First-principles data

polar orthorhombic (Pca21) HfO2 with Zr on 25% of the cation sites, stress-free, one quasi-random Hf24Zr8O64 cell, lowest unconstrained path found for polarization reversal in 32 formula units
functional: r²SCAN+rVV10
remark: not checked against measurements
switching barrier E_b: 59.3 meV per formula unit

wurtzite AlN alloyed with La at 8.33% of the cation sites, (0001) film at +2% biaxial strain, one quasi-random Al44La4N48 cell, lowest unconstrained path found for polarization reversal in 48 formula units
functional: r²SCAN
remark: not checked against measurements
switching barrier E_b: 55.1 meV per formula unit

wurtzite AlN alloyed with Y at 25% of the cation sites, stress-free, one quasi-random Al36Y12N48 cell, uniform polarization reversal through the layered hexagonal structure
functional: r²SCAN
remark: not checked against measurements
switching barrier E_b: 241.8 meV per formula unit
energy of the switched state relative to the initial state, with the dopant sites unchanged: 10.8 meV per formula unit

Y/Ta co-substituted Pca2₁ Hf0.5Zr0.5O2 (Y on 12.5% of cation sites, Ta on 12.5% of cation sites), stress-free, one quasi-random Hf12Zr12Y4Ta4O64 cell, uniform polarization reversal with oxygen crossing the cation planes, through Pbcm
functional: r²SCAN
remark: not checked against measurements
switching barrier E_b: 147.3 meV per formula unit
energy of the switched state relative to the initial state, with the dopant sites unchanged: 0.2 meV per formula unit
c-axis spontaneous polarization, half the polarization change on switching: 69.2 μC/cm²

Y/Nb co-substituted Pca2₁ ZrO2 (Y on 6.25% of cation sites, Nb on 6.25% of cation sites), stress-free, one quasi-random Zr28Y2Nb2O64 cell, uniform polarization reversal with the polar and spacer layers swapping roles
functional: r²SCAN+rVV10
remark: not checked against measurements
switching barrier E_b: 33.2 meV per formula unit
energy of the switched state relative to the initial state, with the dopant sites unchanged: -1.5 meV per formula unit
c-axis spontaneous polarization, half the polarization change on switching: 53.3 μC/cm²

wurtzite GaN alloyed with Lu at 16.7% of the cation sites, (0001) film at +1% biaxial strain, one quasi-random Ga40Lu8N48 cell, uniform polarization reversal through the layered hexagonal structure
functional: r²SCAN
remark: not checked against measurements
switching barrier E_b: 405.1 meV per formula unit
energy of the switched state relative to the initial state, with the dopant sites unchanged: 1.0 meV per formula unit
c-axis spontaneous polarization, half the polarization change on switching: 118.4 μC/cm²

wurtzite Al0.67Sc0.33N alloyed with La at 16.7% of the cation sites, (0001) film at 0% biaxial strain, one quasi-random Al24Sc16La8N48 cell, lowest unconstrained path found for polarization reversal in 48 formula units
functional: r²SCAN
remark: not checked against measurements
switching barrier E_b: 33.0 meV per formula unit

wurtzite AlN alloyed with Nd at 16.7% of the cation sites, stress-free, one quasi-random Al40Nd8N48 cell, lowest unconstrained path found for polarization reversal in 48 formula units
functional: PBEsol
remark: not checked against measurements; the saddle is unconfirmed
switching barrier E_b: 69.2 meV per formula unit

wurtzite AlN with Be on 4.17% of the cation sites and Hf on 4.17% of the cation sites, stress-free, one quasi-random Al44Be2Hf2N48 cell, uniform polarization reversal through the layered hexagonal structure
functional: HSE06 on r²SCAN+rVV10 geometries
remark: not checked against measurements
switching barrier E_b: 199.5 meV per formula unit

polar Pca2₁ phase of ZrO2 with 25 cat.% Ce, stress-free, one quasi-random Zr24Ce8O64 cell, lowest unconstrained path found for polarization reversal in 32 formula units
functional: PBEsol
remark: not checked against measurements; the polar phase is strongly distorted; its saddle is one of uniform reversal
switching barrier E_b: 0.3 meV per formula unit

polar orthorhombic (Pca21) ZrO2 with Ce on 6.25% of the cation sites, (111) film at +2% biaxial strain, one quasi-random Zr30Ce2O64 cell, uniform polarization reversal with oxygen crossing the cation planes, through Pbcm
functional: PBEsol
remark: not checked against measurements
switching barrier E_b: 149.0 meV per formula unit
energy of the switched state relative to the initial state, with the dopant sites unchanged: -5.5 meV per formula unit
c-axis spontaneous polarization, half the polarization change on switching: 72.3 μC/cm²

polar o-phase HfO2 with Zr on 75% of cation sites, the dopants occupying neighbouring cation planes one after another, perpendicular to the Pca2_1 c axis, stress-free, Zr24Hf8O64 cell, lowest unconstrained path found for polarization reversal in 32 formula units
functional: r²SCAN
remark: not checked against measurements; its saddle is one of uniform reversal
switching barrier E_b: 50.1 meV per formula unit

polar Pca2₁ phase of Hf0.5Zr0.5O2 with 9.38 cat.% Ti, stress-free, one quasi-random Zr15Hf14Ti3O64 cell, uniform polarization reversal with oxygen crossing the cation planes, through Pbcm
functional: PBEsol
remark: not checked against measurements
switching barrier E_b: 132.0 meV per formula unit
energy of the switched state relative to the initial state, with the dopant sites unchanged: 1.0 meV per formula unit
c-axis spontaneous polarization, half the polarization change on switching: 70.7 μC/cm²

wurtzite AlN:Ge with 6.25% cation-site substitution and 2.08% of cation sites vacant for charge compensation, stress-free, one quasi-random Al44Ge3N48 cell, lowest unconstrained path found for polarization reversal in 48 formula units
functional: PBEsol
remark: not checked against measurements
switching barrier E_b: 78.6 meV per formula unit

polar orthorhombic (Pca21) Hf0.5Zr0.5O2 with C on 6.25% of the cation sites, stress-free, one quasi-random Hf15Zr15C2O64 cell, lowest unconstrained path found for polarization reversal in 32 formula units
functional: PBEsol
remark: not checked against measurements
switching barrier E_b: 39.0 meV per formula unit

polar orthorhombic (Pca21) Hf0.5Zr0.5O2 with Mg on 3.12% of the cation sites and compensating vacancies on 1.56% of the O sites, stress-free, one quasi-random Zr16Hf15MgO63 cell, uniform polarization reversal with oxygen crossing the cation planes, through Pbcm
functional: PBEsol
remark: not checked against measurements
switching barrier E_b: 146.1 meV per formula unit
energy of the switched state relative to the initial state, with the dopant sites unchanged: 0.6 meV per formula unit
c-axis spontaneous polarization, half the polarization change on switching: 66.0 μC/cm²

Zn-Zr co-doped wurtzite AlN with 4.17% Zn and 4.17% Zr on the cation sites, stress-free, one quasi-random Al44Zn2Zr2N48 cell, lowest unconstrained path found for polarization reversal in 48 formula units
functional: LDA
remark: not checked against measurements
switching barrier E_b: 85.9 meV per formula unit

polar orthorhombic (Pca21) HfO2 with Sr on 3.12% of the cation sites and compensating vacancies on 1.56% of the O sites, stress-free, one quasi-random Hf31SrO63 cell, lowest unconstrained path found for polarization reversal in 32 formula units
functional: LDA
remark: not checked against measurements
switching barrier E_b: 54.6 meV per formula unit

wurtzite AlN alloyed with La at 16.7% of the cation sites, (0001) film at -3% biaxial strain, one quasi-random Al40La8N48 cell, uniform polarization reversal through the layered hexagonal structure
functional: LDA
remark: not checked against measurements
switching barrier E_b: 499.5 meV per formula unit
energy of the switched state relative to the initial state, with the dopant sites unchanged: 9.9 meV per formula unit
c-axis spontaneous polarization, half the polarization change on switching: 138.1 μC/cm²

polar Pca2₁ phase of Hf0.5Zr0.5O2 with 6.25 cat.% Te, stress-free, one quasi-random Hf15Zr15Te2O64 cell, uniform polarization reversal with the polar and spacer layers swapping roles
functional: r²SCAN
remark: not checked against measurements; another path to the same state is lower
switching barrier E_b: 69.6 meV per formula unit

polar Pca2₁ phase of Hf0.5Zr0.5O2 with 6.25 cat.% Ce, (001) film at -2% biaxial strain, one quasi-random Hf15Zr15Ce2O64 cell, uniform polarization reversal through the tetragonal structure
functional: PBEsol
remark: not checked against measurements
switching barrier E_b: 45.9 meV per formula unit
energy of the switched state relative to the initial state, with the dopant sites unchanged: 2.6 meV per formula unit
c-axis spontaneous polarization, half the polarization change on switching: 57.4 μC/cm²

polar orthorhombic (Pca21) Hf0.5Zr0.5O2 with Gd on 6.25% of the cation sites and compensating vacancies on 1.56% of the O sites, (111) film at -2% biaxial strain, one quasi-random Hf15Zr15Gd2O63 cell, lowest unconstrained path found for polarization reversal in 32 formula units
functional: PBEsol
remark: not checked against measurements
switching barrier E_b: 30.7 meV per formula unit

wurtzite GaN with Zn on 16.7% of the cation sites and Si on 16.7% of the cation sites, stress-free, one quasi-random Ga32Zn8Si8N48 cell, uniform polarization reversal through the layered hexagonal structure
functional: LDA
remark: not checked against measurements
switching barrier E_b: 466.2 meV per formula unit
energy of the switched state relative to the initial state, with the dopant sites unchanged: 1.8 meV per formula unit
c-axis spontaneous polarization, half the polarization change on switching: 139.7 μC/cm²

Mg-Si co-doped wurtzite AlN with 8.33% Mg and 8.33% Si on the cation sites, stress-free, one quasi-random Al40Mg4Si4N48 cell, uniform polarization reversal through the layered hexagonal structure
functional: PBEsol
remark: not checked against measurements
switching barrier E_b: 187.3 meV per formula unit
energy of the switched state relative to the initial state, with the dopant sites unchanged: 2.0 meV per formula unit
c-axis spontaneous polarization, half the polarization change on switching: 134.0 μC/cm²